Formula & Symmetry & Functional & Remark & Result \\
\hline
tetragonal Ba$_{2}$YTaO$_{6}$ & - & a fit to the RPA's screening (on r2SCAN's bands) & - & inverse range of the dielectric screening 1.40 Å⁻¹ \\
cubic PbS (100) on a cubic AgBr (100) substrate & - & r2SCAN+rVV10 with HSE06 band edges & - & valence band offset (PbS relative to AgBr) 0.723 eV; conduction band offset (PbS relative to AgBr) -0.777 eV \\
rock-salt CdO (100)/trigonal GeO$_{2}$ (01$\bar{1}$1), fit 2 & - & r2SCAN+rVV10 & - & W$_{sep}$ 1.79 J m⁻²; shortest film–substrate distance 1.76 angstrom; interface dipole potential step ΔV -1.78 eV \\
trigonal Al$_{2}$Si$_{8}$C$_{9}$O & P3m1 & r2SCAN+rVV10 & - & V/N 10.4 A^3/atom \\
TaN (10$\bar{1}$1) (P$\bar{6}$2m)/cubic BeSe (110) & - & r2SCAN+rVV10 & this method failed a lab check: work of separation & W$_{sep}$ 1.04 J m⁻² \\
zircon-type CaCrO$_{4}$ (100) on a hexagonal CdSe (10$\bar{1}$0) substrate & - & r2SCAN+rVV10 with HSE06 band edges & - & valence band offset (CaCrO$_{4}$ relative to CdSe) -2.49 eV; conduction band offset (CaCrO$_{4}$ relative to CdSe) -0.383 eV \\
hexagonal Ru (10$\bar{1}$0) deposited on cubic BaF$_{2}$ (110) & - & r2SCAN+rVV10 with HSE06 band edges & this method failed a lab check: a barrier's change between two metals on one substrate & electron Schottky barrier 2.70 eV; hole Schottky barrier 6.14 eV \\
a-P$_{2}$Zr$_{2}$O$_{9}$ deposited on 4H-SiC & - & r2SCAN with hybrid band edges & a learned potential made the glass & valence band offset (VBO, hole barrier) 2.59 eV \\
rhombohedral TiTa$_{8}$V & R$\bar{3}$m & DFT-r2SCAN & the magnetic order is undecided & maximum magnetic moment on an individual atom 1.44 μB; μ_0M_s 0.03 T; absolute spin polarisation at the Fermi level 0.00 %; min(E$_{non}$-FM) − E$_{FM}$ -2 meV per magnetic atom \\
cubic Na$_{2}$S (110) on a cubic GaN (110) substrate & - & r2SCAN+rVV10 with HSE06 band edges & - & valence band offset (Na$_{2}$S relative to GaN) -0.696 eV; conduction band offset (Na$_{2}$S relative to GaN) -0.114 eV \\
R-3m AgScO2(01-12) on P4mm BaTiO3(100) & - & r2SCAN+rVV10 with HSE06 band edges & - & valence band offset (AgScO$_{2}$ relative to BaTiO$_{3}$) 1.16 eV; conduction band offset (AgScO$_{2}$ relative to BaTiO$_{3}$) 1.40 eV \\
trigonal ZrSe$_{2}$ (0001) on a rhombohedral RbLaO$_{2}$ (0001) substrate & - & r2SCAN+rVV10 with HSE06 band edges & - & valence band offset (ZrSe$_{2}$ relative to RbLaO$_{2}$) 0.201 eV; conduction band offset (ZrSe$_{2}$ relative to RbLaO$_{2}$) -3.70 eV \\